Calculated properties

| compound | symmetry | theory | result |
|---|---|---|---|
| Ti6CrMn2Ir3 | Cmmm | PET-OMat-S (machine-learned potential) | shear modulus (Hill average) 93.22 GPa; Young's modulus (Hill average) 241.8 GPa; highest zone-centre vibration of the computed cell 366.5 cm⁻¹; energy of mixing from Ti6CrMn5 and Ti6CrIr5 in the Cmmm structure -109.6 meV/atom; Poisson's ratio (Hill average) 0.297; longitudinal speed of sound in a polycrystal 5.689 km/s |
| Nb5Mn | P4/mmm | MACE-MPA-0 (machine-learned potential) | shear modulus (Hill average) 30.09 GPa; Young's modulus (Hill average) 85.54 GPa; elastic constant C11 263.5 GPa; elastic constant C12 137.8 GPa; elastic constant C13 129.5 GPa; elastic constant C33 311.4 GPa |
| MnFe2Ni | R-3m | MEAM (force field) | shear modulus (Hill average) 51.46 GPa; Young's modulus (Hill average) 139.9 GPa; elastic constant C11 262.4 GPa; elastic constant C12 129.1 GPa; elastic constant C13 111.1 GPa; elastic constant C33 265.9 GPa |
| MoFeCo3 | P1 | CHGNet 0.3.0 (machine-learned potential) | shear modulus (Hill average) 58.16 GPa; Young's modulus (Hill average) 158.5 GPa; Poisson's ratio (Hill average) 0.363; longitudinal speed of sound in a polycrystal 5.382 km/s; transverse speed of sound in a polycrystal 2.498 km/s; elastic Debye temperature 368.9 K |
| Cs2InBr5 | P4/mmm | DFT (r2SCAN) | shear modulus (Hill average) 5.39 GPa; Young's modulus (Hill average) 13.87 GPa; elastic constant C11 20.16 GPa; elastic constant C12 1.64 GPa; elastic constant C13 5.35 GPa; elastic constant C33 38.43 GPa |
| LiLuTe2 | P-3m1 | PET-MAD-S 1.6 (machine-learned potential) | shear modulus (Hill average) 25.84 GPa; Young's modulus (Hill average) 62.12 GPa; elastic constant C11 82.07 GPa; elastic constant C12 16.66 GPa; elastic constant C13 14.36 GPa; elastic constant C33 61.17 GPa |
| ZnGaNO | Pmc21 | DFT (PBEsol) | shear modulus (Hill average) 68.15 GPa; Young's modulus (Hill average) 179.2 GPa; Poisson's ratio (Hill average) 0.315; longitudinal speed of sound in a polycrystal 6.549 km/s; transverse speed of sound in a polycrystal 3.404 km/s; elastic Debye temperature 500.2 K |
| Ti2RhC | R-3m | SevenNet-0 (machine-learned potential) | shear modulus (Hill average) 63.62 GPa; Young's modulus (Hill average) 170.3 GPa; elastic constant C11 262.5 GPa; elastic constant C12 93.90 GPa; elastic constant C13 143.6 GPa; elastic constant C33 325.8 GPa |
| Hf6FeNi | I4/mmm | PET-OMat-S (machine-learned potential) | shear modulus (Hill average) 49.94 GPa; Young's modulus (Hill average) 131.1 GPa; elastic constant C11 173.2 GPa; elastic constant C12 97.46 GPa; elastic constant C13 85.21 GPa; elastic constant C33 168.8 GPa |
| Pt2Co4NiAl7 | Pm | SevenNet-l3i5 (machine-learned potential) | shear modulus (Hill average) 47.62 GPa; Young's modulus (Hill average) 131.7 GPa; highest zone-centre vibration of the computed cell 390.2 cm⁻¹; energy of mixing from Pt2Ni5Al7 and Pt2Co5Al7 in the P2/m structure -5.031 meV/atom; Poisson's ratio (Hill average) 0.383; longitudinal speed of sound in a polycrystal 5.524 km/s |
| CsK3NiO4 | Cm | PET-OMat-S (machine-learned potential) | shear modulus (Hill average) 8.41 GPa; Young's modulus (Hill average) 21.99 GPa; highest zone-centre vibration of the computed cell 571.3 cm⁻¹; energy of mixing from Cs4NiO4 and K4NiO4 in the C2/m structure 10.83 meV/atom; Poisson's ratio (Hill average) 0.307; longitudinal speed of sound in a polycrystal 3.023 km/s |
| TaWGe | P-62m | PET-MAD-S 1.6 (machine-learned potential) | shear modulus (Hill average) 102.8 GPa; Young's modulus (Hill average) 266.0 GPa; elastic constant C11 362.9 GPa; elastic constant C12 164.8 GPa; elastic constant C13 146.4 GPa; elastic constant C33 306.8 GPa |